With r2SCAN+rVV10, we obtain for a neutral vacant Br site (Va_Br) in AlBa3BrTe4 in No. 140 a total magnetic moment change ΔM upon vacancy formation of 1 μ_B.
Calculations on a neutral vacant N site (Va_N) in HfN4Si2 in No. 166 with DFT (r2SCAN) yield a total magnetic moment change ΔM upon vacancy formation of 0.00 μ_B.
Calculations on a neutral vacant N site (Va_N) in FeN4Ti6 in No. 63 with DFT (r2SCAN) yield a total magnetic moment change ΔM upon vacancy formation of 0.00 μ_B.
With DFT (r2SCAN), we obtain for a neutral vacant Se site (Va_Se) in GaSe4SiTm2 in No. 164 (remark: 4f moments left out) a total magnetic moment change ΔM upon vacancy formation of 0.00 μ_B.
With DFT (r2SCAN), we obtain for a neutral N vacancy in LiEuN in P42/mmc a total magnetic moment change ΔM upon vacancy formation of 1.14 μ_B.
Calculations on a neutral vacant Ag site (Va_Ag) in Ag2HfPt3Se6 in No. 8 with DFT (r2SCAN) yield a total magnetic moment change ΔM upon vacancy formation of 0.00 μ_B.
With DFT (r2SCAN), we obtain for a neutral vacant O site (Va_O) in LiLuO2 in No. 141 a total magnetic moment change ΔM upon vacancy formation of 0.00 μ_B.
With DFT (r2SCAN), we obtain for a neutral vacant B site (Va_B) in lithium boronitride (Li3BN2) in No. 136 a total magnetic moment change ΔM upon vacancy formation of 1 μ_B.
Calculations on a neutral W vacancy in Sn2W8Se11S12 in P-3 with r2SCAN+rVV10 yield a total magnetic moment change ΔM upon vacancy formation of 0.00 μ_B.
Calculations on a neutral O vacancy in Li2MgZrO4 in I-4m2 with DFT (r2SCAN) yield a total magnetic moment change ΔM upon vacancy formation of 0.00 μ_B.
Calculations on a neutral vacant Zn site (Va_Zn) in BPd6Zn2 in No. 87 with DFT (r2SCAN) yield a total magnetic moment change ΔM upon vacancy formation of 0.00 μ_B.
With DFT (r2SCAN), we obtain for a neutral vacant Nb site (Va_Nb) in CaFeNbO6Y in No. 4 a total magnetic moment change ΔM upon vacancy formation of 0.20 μ_B.
With DFT (r2SCAN), we obtain for a neutral vacant Mg site (Va_Mg) in wurtzite magnesium monosulfide a total magnetic moment change ΔM upon vacancy formation of 2 μ_B.
With r2SCAN+rVV10, we obtain for a neutral vacant W site (Va_W) in CsS3W in No. 12 a total magnetic moment change ΔM upon vacancy formation of 0.00 μ_B.
With DFT (r2SCAN), we obtain for a neutral Cu vacancy in CuZnSiP5 in I-4 a total magnetic moment change ΔM upon vacancy formation of 0.00 μ_B.
With DFT (r2SCAN), we obtain for a neutral vacant O site (Va_O) in niobyl arsenate (NbAsO5) in No. 2 a total magnetic moment change ΔM upon vacancy formation of 0.00 μ_B.